DFT results

[r²SCAN] zinc orthoarsenate (P2₁/c), neutral O monovacancy (VO): change in net magnetic moment per vacancy = 0.00 Bohr magnetons
[r²SCAN] K8Zr18N27 (P-3m1): calculated density = 5.02 g/cm³, formation energy with respect to competing phases = 18 meV/atom, cohesive energy (E_coh) = 6.04 eV per atom, density of states at the Fermi level = 0.28 per eV per atom
[r²SCAN] Mn₂SbTe (I4̄2d): largest site-resolved magnetic moment = 4.31 Bohr magnetons, spontaneous magnetization = 0.85 T, spin polarization ratio at the Fermi energy (absolute value) = 100 %, energy by which FM order is favored over the best competing order = 26 meV per magnetic atom
[r²SCAN] GeAs (C2/m), (001) surface: surface formation energy = 0.04 J m⁻²
[r²SCAN+U] SrVSi₂O₆ (C2/c), neutral Si monovacancy (v_Si), silicon-rich environment: E_f = 5.05 eV
[r²SCAN] YThSi₂ (C2/c), (001) face (remark: on (001), next to Th and Y, at a higher saddle than the lowest, with the bond at 1.23 Å): TS energy for N₂ bond scission calculated with the r2SCAN meta-GGA = -0.63 eV
[r²SCAN] NaY₃Si₄ (Pmmn): total magnetic moment per atom = 0.00 μB/atom
[r²SCANh] LaGaTe₂ (P2₁/m): calculated energy band gap = 1.66 eV
[r²SCAN] La2SnSe (R-3m): formation energy from the elements = -1.57 eV per atom
[r²SCAN] TaNi (Pmma), (011) surface: surface formation energy = 2.55 J m⁻²
[r²SCAN] Lu₂Ti₃O₇S₂ (Cmc2₁): electron self-trapping energy = 0.02 eV, electron polaron level below the CBM = 0.52 eV
[r²SCAN] LaIrO₄ (P2₁/c): calculated density = 8.24 g/cm³, formation energy with respect to competing phases = 37 meV/atom, cohesive energy (E_coh) = 5.79 eV per atom, density of states at the Fermi level = 0.25 per eV per atom
[r²SCAN] GdAgMg₁₄Se₁₆ (Fmm2): mean atomic volume = 21.1 Å^3/atom
[r²SCAN+rVV10] Ba3CaAs2F2 (P-1), (001) surface (remark: about 0.9 eV more on a face of like energy): semilocal ionization energy = 2.16 eV, EA (semi-local DFT) = 0.31 eV
[RPBE] CaEu₂Ag₂ (R3̄), (101̄1) face (remark: on (10−11), nearest to Eu): RPBE energy barrier for N₂ dissociation from the molecularly adsorbed state = 1.44 eV, ETS for N₂ dissociation in RPBE = 0.28 eV
[r²SCAN] Ni3Al2Si2 (R-3m), (0001) surface, no spin: workfunction = 5.21 eV
[GGA-PBEsol] stannite Cu₂HgSiTe₄: shear modulus = 23 GPa, Young's modulus = 61 GPa
[r²SCAN+rVV10] Rb3TeF (Pm-3m): calculated energy band gap = 2.85 eV
[a fit to the RPA's screening (on r²SCAN's bands)] Rb₂Ge₂S₅ (C2/c): inverse screening radius = 1.20 Å⁻¹
[r²SCAN] Heusler LiNi₂Ge: calculated density = 7.38 g/cm³, formation energy with respect to competing phases = 7 meV/atom, cohesive energy (E_coh) = 4.00 eV per atom, density of states at the Fermi level = 0.63 per eV per atom
[HSE06+TS] hafnium tritelluride (P2₁/m), scheme: MBD-FI, parts: layers: interlayer binding energy at the HSE06+TS level = 30.0 meV Å⁻²
[r²SCAN] orthorhombic barium disilicate: calculated density = 3.76 g/cm³, formation energy with respect to competing phases = -8 meV/atom, cohesive energy (E_coh) = 6.37 eV per atom [lab value: density 3.7 g/cm³ (sanbornite (β, orthorhombic))]
[r²SCAN] TiTaMo (I4mm): formation energy from the elements = -0.07 eV per atom
[r²SCAN+rVV10] K₈Hg₂In₅VTe₁₆ (P4̄2m): formation energy from the elements = -0.78 eV per atom